Simulation summary

We ran scalar-relativistic Hartree-Fock on an isolated pair of neutral Br and W atoms (lowest electronic state found, spin-unrestricted) (remark: unlike r2SCAN's) and found that its net number of unpaired spins (1.4 Å apart) is 3, its net number of unpaired spins (1.5 Å apart) is 3 and its net number of unpaired spins (1.6 Å apart) is 5.
We ran scalar-relativistic MP2 on an isolated pair of neutral Ti and Ni atoms (lowest electronic state found, spin-unrestricted) (remark: unlike r2SCAN's) and found that its net number of unpaired spins (1.5 Å apart) is 0.00 and its net number of unpaired spins (1.6 Å apart) is 0.00.
When a two-atom system of uncharged Al and Sc in free space (for the lowest-energy unrestricted determinant found) is calculated with scalar-relativistic LDA (remark: unlike r2SCAN's), the net number of unpaired spins (1.1 Å apart) is 0.00, the net number of unpaired spins (1.8 Å apart) is 0.00 and the net number of unpaired spins (2 Å apart) is 4.
We ran scalar-relativistic MP2 on a two-atom system of uncharged Si and Ge in free space (for the lowest-energy unrestricted determinant found) (remark: unlike r2SCAN's) and found that its net number of unpaired spins (0.4 Å apart) is 0.00 and its net number of unpaired spins (1.8 Å apart) is 0.00.
When a two-atom system of uncharged N and Rh in free space (for the lowest-energy unrestricted determinant found) is calculated with scalar-relativistic LDA (remark: unlike r2SCAN's), the net number of unpaired spins (0.6 Å apart) is 0.00, the net number of unpaired spins (1.4 Å apart) is 0.00 and the net number of unpaired spins (1.5 Å apart) is 0.00.
When an isolated pair of neutral Pt and Hg atoms (lowest electronic state found, spin-unrestricted) is calculated with scalar-relativistic PBE0 (remark: unlike r2SCAN's), the net number of unpaired spins (0.45 Å apart) is 2.
When a two-atom system of uncharged Cl and Os in free space (for the lowest-energy unrestricted determinant found) is calculated with scalar-relativistic r2SCAN, the net number of unpaired spins (0.7 Å apart) is 1, the net number of unpaired spins (0.8 Å apart) is 1, the net number of unpaired spins (0.9 Å apart) is 3, the net number of unpaired spins (1 Å apart) is 3, the net number of unpaired spins (1.1 Å apart) is 1 and the net number of unpaired spins (1.2 Å apart) is 1.
We ran scalar-relativistic r2SCAN on an isolated pair of neutral K and Pt atoms (lowest electronic state found, spin-unrestricted) and found that its net number of unpaired spins (0.7 Å apart) is 1, its net number of unpaired spins (0.8 Å apart) is 1, its net number of unpaired spins (0.9 Å apart) is 1, its net number of unpaired spins (1 Å apart) is 1, its net number of unpaired spins (1.1 Å apart) is 1 and its net number of unpaired spins (1.2 Å apart) is 1.
We ran scalar-relativistic CCSD(T) on a two-atom system of uncharged Ti and Nb in free space (for the lowest-energy unrestricted determinant found) (remark: unlike r2SCAN's) and found that its net number of unpaired spins (1.6 Å apart) is 3.
When a two-atom system of uncharged Li and Ge in free space (for the lowest-energy unrestricted determinant found) is calculated with scalar-relativistic Hartree-Fock (remark: unlike r2SCAN's), the net number of unpaired spins (1.4 Å apart) is 3.
When a two-atom system of uncharged Mn and Tl in free space (for the lowest-energy unrestricted determinant found) is calculated with scalar-relativistic LDA (remark: unlike r2SCAN's), the net number of unpaired spins (1.2 Å apart) is 4, the net number of unpaired spins (1.3 Å apart) is 2 and the net number of unpaired spins (1.5 Å apart) is 2.
When a two-atom system of uncharged Xe and Ir in free space (for the lowest-energy unrestricted determinant found) is calculated with scalar-relativistic Hartree-Fock (remark: unlike r2SCAN's), the net number of unpaired spins (2.4 Å apart) is 3.
We ran scalar-relativistic Hartree-Fock on a two-atom system of uncharged Cr and Sn in free space (for the lowest-energy unrestricted determinant found) (remark: unlike r2SCAN's) and found that its net number of unpaired spins (2.4 Å apart) is 8.
When an isolated pair of neutral Kr and Bi atoms (lowest electronic state found, spin-unrestricted) is calculated with scalar-relativistic ωB97M-V (remark: unlike r2SCAN's), the net number of unpaired spins (0.6 Å apart) is 3 and the net number of unpaired spins (2.6 Å apart) is 1.
We ran scalar-relativistic PBE0 on a two-atom system of uncharged Sc and Ta in free space (for the lowest-energy unrestricted determinant found) (remark: unlike r2SCAN's) and found that its net number of unpaired spins (1.3 Å apart) is 2, its net number of unpaired spins (1.4 Å apart) is 2, its net number of unpaired spins (1.5 Å apart) is 2 and its net number of unpaired spins (1.6 Å apart) is 2.
When an isolated pair of neutral Ni and Re atoms (lowest electronic state found, spin-unrestricted) is calculated with scalar-relativistic ωB97M-V (remark: unlike r2SCAN's), the net number of unpaired spins (1.4 Å apart) is 3.
We ran scalar-relativistic PBE0 on a two-atom system of uncharged Al and Br in free space (for the lowest-energy unrestricted determinant found) (remark: unlike r2SCAN's) and found that its net number of unpaired spins (0.45 Å apart) is 2 and its net number of unpaired spins (0.5 Å apart) is 2.
We ran scalar-relativistic LDA on a two-atom system of uncharged H and Ge in free space (for the lowest-energy unrestricted determinant found) (remark: unlike r2SCAN's) and found that its net number of unpaired spins (0.6 Å apart) is 1.
When a two-atom system of uncharged Na and Ar in free space (for the lowest-energy unrestricted determinant found) is calculated with scalar-relativistic r2SCAN, the net number of unpaired spins (1.1 Å apart) is 1, the net number of unpaired spins (1.2 Å apart) is 1, the net number of unpaired spins (1.3 Å apart) is 1, the net number of unpaired spins (1.4 Å apart) is 1, the net number of unpaired spins (1.5 Å apart) is 1 and the net number of unpaired spins (1.6 Å apart) is 1.
We ran scalar-relativistic r2SCAN on an isolated pair of neutral P atoms (lowest electronic state found, spin-unrestricted) and found that its net number of unpaired spins (0.4 Å apart) is 2, its net number of unpaired spins (0.45 Å apart) is 2, its net number of unpaired spins (0.5 Å apart) is 2, its net number of unpaired spins (0.6 Å apart) is 0.00, its net number of unpaired spins (0.7 Å apart) is 0.00 and its net number of unpaired spins (0.8 Å apart) is 0.00.
When a two-atom system of uncharged Zn and Ag in free space (for the lowest-energy unrestricted determinant found) is calculated with scalar-relativistic PBE0 (remark: unlike r2SCAN's), the net number of unpaired spins (0.5 Å apart) is 1.
We ran scalar-relativistic r2SCAN on a two-atom system of uncharged C and I in free space (for the lowest-energy unrestricted determinant found) and found that its net number of unpaired spins (0.2 Å apart) is 1, its net number of unpaired spins (0.25 Å apart) is 1, its net number of unpaired spins (0.3 Å apart) is 1, its net number of unpaired spins (0.35 Å apart) is 1, its net number of unpaired spins (0.4 Å apart) is 3 and its net number of unpaired spins (0.45 Å apart) is 3.
We ran scalar-relativistic r2SCAN on an isolated pair of neutral Zr and Ba atoms (lowest electronic state found, spin-unrestricted) and found that its net number of unpaired spins (2.6 Å apart) is 4.
When a two-atom system of uncharged B and Zr in free space (for the lowest-energy unrestricted determinant found) is calculated with scalar-relativistic MP2 (remark: unlike r2SCAN's), the net number of unpaired spins (0.35 Å apart) is 1.
When a two-atom system of uncharged C and Re in free space (for the lowest-energy unrestricted determinant found) is calculated with scalar-relativistic LDA (remark: unlike r2SCAN's), the net number of unpaired spins (0.8 Å apart) is 1.
We ran scalar-relativistic LDA on a two-atom system of uncharged Br and Hf in free space (for the lowest-energy unrestricted determinant found) (remark: unlike r2SCAN's) and found that its net number of unpaired spins (1.3 Å apart) is 1.
When a two-atom system of uncharged Mg and Y in free space (for the lowest-energy unrestricted determinant found) is calculated with scalar-relativistic r2SCAN, the net number of unpaired spins (1.1 Å apart) is 3, the net number of unpaired spins (1.2 Å apart) is 3, the net number of unpaired spins (1.3 Å apart) is 3, the net number of unpaired spins (1.4 Å apart) is 3, the net number of unpaired spins (1.5 Å apart) is 3 and the net number of unpaired spins (1.6 Å apart) is 3.
We ran scalar-relativistic r2SCAN on an isolated pair of neutral Sc and Mn atoms (lowest electronic state found, spin-unrestricted) and found that its net number of unpaired spins (0.5 Å apart) is 2, its net number of unpaired spins (0.6 Å apart) is 0.00, its net number of unpaired spins (0.7 Å apart) is 0.00, its net number of unpaired spins (0.8 Å apart) is 0.00, its net number of unpaired spins (0.9 Å apart) is 0.00 and its net number of unpaired spins (1 Å apart) is 0.00.
We ran scalar-relativistic LDA on an isolated pair of neutral Cr and Zr atoms (lowest electronic state found, spin-unrestricted) (remark: unlike r2SCAN's) and found that its net number of unpaired spins (1.5 Å apart) is 0.00.
We ran scalar-relativistic r2SCAN on an isolated pair of neutral Si and Ir atoms (lowest electronic state found, spin-unrestricted) and found that its net number of unpaired spins (2 Å apart) is 1.
We ran scalar-relativistic Hartree-Fock on an isolated pair of neutral H and Ga atoms (lowest electronic state found, spin-unrestricted) (remark: unlike r2SCAN's) and found that its net number of unpaired spins (0.7 Å apart) is 2.
We ran scalar-relativistic MP2 on a two-atom system of uncharged Mo and Hg in free space (for the lowest-energy unrestricted determinant found) (remark: unlike r2SCAN's) and found that its net number of unpaired spins (1.3 Å apart) is 2.